Computed values

LAK run on interstitial F in a stack of monoclinic ZrO2(010) between TiN(001) electrodes with 5.5 more O per nm², 2.1 Å from the electrode's outer plane at interface 1, 9.2×10¹³ per cm² (remark: one site in one model; includes a wider rearrangement of the stack; only its sign was checked against measurements) finished: electron Schottky barrier shift (positive if the effective work function rises) = 0.03 eV
HSE06 hybrid DFT run on O replacing N in the TiN(111) / a-HfO2 / TiN(111) stack with 5.2 O atoms per nm² in excess, N = 8.6×10¹³ cm⁻², inside the electrode at 1.1 Å from interface 1, first shell of 6 Ti (remark: one site in one model; run without spin; only its sign was checked against measurements) finished: electron Schottky barrier shift (positive if the effective work function rises) = 0.01 eV
DFT (PBEsol) run on C on O's site in a stack of orthorhombic Hf0.5Zr0.5O2 between TiN(111) electrodes with 5.6 more O per nm², 1.4 Å from the electrode's outer plane at interface 2, at a site bonded to 3 Ti + 1 Zr, 6.3×10¹³ per cm² (remark: one site in one model; the oxide holds a little charge at the Fermi level; only its sign was checked against measurements) finished: electron Schottky barrier shift (positive if the effective work function rises) = 0.10 eV
DFT (PBEsol) run on N_O in the W(110)/a-HfO2/W(110) stack, 1.1 Å from the outermost electrode layer at interface 1, site with 1 Hf + 3 W nearest neighbours, areal density 8.8×10¹³ cm⁻² (remark: one site in one model; only its sign was checked against measurements) finished: electron Schottky barrier shift (positive if the effective work function rises) = 0.07 eV